r2SCAN+rVV10 gives a Ta atom (in Cl4Ta; bonded to 4 Cl, and to O of the surface) of the adsorbed product of the step O-H* + TaCl5 → O-TaCl4* + HCl on a-Ta2O5 (4.7 OH/nm²) (adsorbed at a surface density of 0.79 × 10¹⁴ per cm²) (remark: one small patch, and a learned potential made the glass; the surface is metastable, as it has a lower form; the product may have lower forms) a minimum bond distance r_min(Ta–Cl) of 2.30 Å, a max. Ta-Cl bond distance of 2.40 Å, an adsorbate–surface Ta–O bond length of 1.77 Å and a vertical offset Δz from the highest non-H atom of the pre-adsorption surface of 0.2 Å. r2SCAN+rVV10 predicts that a Ta atom (bonded to 5 Cl, and to O of the surface) of intact adsorbed TaCl5 on bare anatase-phase TiO2 (101) substrate (adsorbed at a surface density of 0.86 × 10¹⁴ per cm²) has a minimum bond distance r_min(Ta–Cl) of 2.30 Å, a max. Ta-Cl bond distance of 2.48 Å, an adsorbate–surface Ta–O bond length of 1.99 Å and a vertical offset Δz from the highest non-H atom of the pre-adsorption surface of 2.0 Å.